First-principles data

formula  system  functional  remark  result
the 180° domain wall on (100) in polar orthorhombic (Pca21) HfO2  with the tetragonal pattern kept and the polar layers shifted by half a cell, strained across the polar axis by 0% along a and -1.5% along b  PBEsol  not checked against measurements  domain wall formation energy (DWE) 482.8 mJ/m²; E_b for whole-wall migration by one step, oxygen staying within its cation tetrahedron 9.3 mJ/m²; difference in polarization between the two sides of the wall, O staying in its cation tetrahedron 113.5 μC/cm²
low-density a-InGaZnO4 (ρ = 4.75 g/cm³)  O atom (bonded to 2 In and 1 Ga; 3.35 Å from the defect) at interstitial H (charge +1; as a hydroxyl; nearest metals In at 2.7 Å, In at 2.8 Å, Zn at 2.9 Å, In at 3.2 Å and In at 3.6 Å)  HSE06 on r²SCAN geometries  such values missed their lab check; a learned potential made the glass; includes a lasting rearrangement of the glass; the sign means little, as η is near 1  ¹⁷O quadrupole coupling constant (C_Q) 3.98 MHz
the reaction HBr* + O* → OH* + Br* on Mo(321)  -  optB88-vdW//rev-vdW-DF2  the same calculation in rev-vdW-DF2 missed its lab check  activation energy relative to the separately adsorbed reactants 0.05 eV
Sc in the Σ = 5 (210) symmetric tilt boundary of fcc Rh, tilt axis [001]  1.24 solute atoms per nm²  r²SCAN  this method missed its lab check  energy change on moving the solute from its most stable bulk Rh site to the most stable segregation site (negative if bound) -0.55 eV
a free-standing (100) film of 6 cation layers cut from polar orthorhombic (Pca21) ZrO2  polar axis c, 1×2 cell, bare, doped with 1 Ge for Zr per 51 Å² cell, dopants in the middle layers  r²SCAN on r²SCAN+rVV10 geometries  not checked against measurements; includes the doped film's leaving its phase  reaction energy for Ge doping that consumes rutile GeO2 and yields monoclinic ZrO2 -0.201 eV per Ge; magnitude of the dopant-induced change in the vacuum potential step across the slab 0.02 eV
amorphous SiO2 with 4.1 OH per nm²  etch step (*O)3Si(OH) + HBr(g) → (*O)3SiBr + H2O(g) (HBr replacing OH), at a site where one Si atom starts bonded to O at 1.59, O at 1.61, O at 1.64, O at 1.65 Å, 1.45 nm² cell  r²SCAN+rVV10  this method missed its lab check on barriers; a lower path may exist; one patch of a glass that a learned potential made; one site of one small amorphous model; the surface is metastable, as it has a lower form  reaction barrier with respect to the adsorbed reactant 1.42 eV; relative energy of the transition state, with the separated reactants as zero 0.92 eV; reverse activation energy from the adsorbed products 0.54 eV; overall energy barrier, desorption included (largest energy rise from any state to any later state) 1.42 eV
zinc blende Si0.5Ge0.5  B_Si–Va_Si center, an ordered alloy, charge 0, spin 1/2, about Cs symmetry, nucleus: Si with 4 Ge at 2.39 to 2.44 Å, 5.91 Å from the atom with the most spin, mean of 2 alike  PBEsol on HSE06 geometries  the isotropic part lacks core polarization  isotropic hyperfine constant a(²⁹Si) -13.2 MHz; anisotropic HF interaction constant b for ²⁹Si (defined by A∥ = a + 2b) -4.22 MHz
ALD surface step Al(CH3CH(CH2)CH3)Br2* → AlBr2* + CH3CH(CH2)CH3* on the Al/Sc-terminated Al3Sc(111) slab  -  optB88-vdW//rev-vdW-DF2  the same calculation in rev-vdW-DF2 missed its lab check  E_TS − E_IS, with the adsorbed reactant as initial state 1.08 eV; apparent activation barrier, referenced to the gas-phase reactant -1.12 eV